Calculations on an isolated Mg adatom at the A step of stepped Rh(111) (square microfacet) with transition-state theory on r2SCAN+rVV10 with PBEsol's prefactor (remark: this method missed its lab check on barriers; the slab's magnetism may be an artefact; only a scale, as the barrier is under 3 kT) yield a rate constant k(100 °C) per path for terrace hops of 1.9e+11 s⁻¹, a rate constant k(250 °C) per path for terrace hops of 4.1e+11 s⁻¹ and a rate constant k(400 °C) per path for terrace hops of 6.1e+11 s⁻¹.